Li3NdP2 [P-3m1], (0001) surface; the study of adsorption in HSE06 (starting from r2SCAN's structures); HSE06 adsorption energy of CO -0.28 eV
tetragonal Sm2PdO4 [I4/mmm]; HSE06 (remark: 4f levels left out); calculated band-gap energy 0.7 eV
orthorhombic Sr2CuF6 [Cmce]; HSE06; calculated band-gap energy 5.6 eV
Ag16Cu8RuO4(PO4)7 [P1]; r2SCAN; total magnetic moment per atom 0.0 μB per atom
orthorhombic Zr3RhS [Cmcm], (0 2 1) slab; r2SCAN; surface energy σ 1.7 J m-2
orthorhombic Ta3W [Immm], O interstitial; r2SCAN; binding energy of a single interstitial O atom 3.40 eV; relaxation volume of one O interstitial 6.2 Å3; net cell magnetic moment change ΔM for one added O atom 0.00 μ_B
Mg2TaIr3 [P-3m1]; r2SCAN; rigidity modulus 120 GPa; Young's modulus 302 GPa
monoclinic La2ICl5 [Pm]; r2SCAN+rVV10; mean atomic volume 28 Å^3/atom
Nb2PtTe6 [C2/m]; optB86b-vdW; mean atomic volume 27 Å^3/atom
orthorhombic Ti3Sn7O20 [Cmmm]; HSE06; mean atomic volume 12 Å^3/atom
orthorhombic Sc2ZrTi2N6 [Cmcm]; r2SCAN; total magnetic moment per atom 0.0 μB per atom
CuSi2P3 [Cc]; HSE06; calculated smallest direct band-gap energy Eg,dir 0.97 eV
tetragonal TcNi [P4/mmm]; r2SCAN; total magnetic moment per atom 0.0 μB per atom
triclinic Pb5Ti5O14 [P1]; r2SCAN+U+rVV10; total magnetic moment per atom 0.0 μB per atom
double perovskite Na2LiAlH6; HSE06; calculated smallest direct band-gap energy Eg,dir 3.91 eV; mass density 1.47 g/cm³; E_compound − E_competing phases -7 meV/atom [observed: density = 1.405 g/cm³]
orthorhombic Sc23InAl40O96 [C222]; r2SCAN; mean atomic volume 10 Å^3/atom
cubic MgNi [Pm-3m], (1 1 0) slab; RPBE (remark: on (110), C next to Mg and Ni, H to Ni); DFT-RPBE energy of side-by-side CH4 dissociation products 0.38 eV
monoclinic AgAlSeS [Cc]; r2SCANh; calculated smallest direct band-gap energy Eg,dir 2.77 eV; calculated electronic band gap Eg with SOC included 2.75 eV; mass density 4.48 g/cm³; E_compound − E_competing phases 4 meV/atom
tetragonal MgCdSe2 [P-4m2]; HSE06; calculated smallest direct band-gap energy Eg,dir 2.45 eV; calculated electronic band gap Eg with SOC included 2.32 eV
LaPt3Ga2 [P6/mmm], (30-31) surface; r2SCAN; vacuum work function 4.0 eV
In10SnS14 [Pm]; r2SCAN; mass density 4.78 g/cm³; E_compound − E_competing phases 25 meV/atom; crystal binding energy relative to isolated atoms 3.45 eV/atom [observed: In5Sn0.5S7 (alloy, monoclinic): density = 4.88 g/cm³ (X-ray)]
triclinic Cu2InAlSeS3 [P1]; HSE06; calculated smallest direct band-gap energy Eg,dir 1.88 eV; calculated electronic band gap Eg with SOC included 1.87 eV
rhombohedral SmYFe6 [R3m]; r2SCAN; mass density 7.50 g/cm³; E_compound − E_competing phases 50 meV/atom; Fermi-level density of states 0.78 per eV per atom
cubic HfNb3C4 [Pm-3m], isolated F impurity; r2SCAN; E_sol(F_C) -3.36 eV; ΔH_sol(F on C site) at saturation 1.17 eV; volume change per F atom substituting for C 6.3 Å3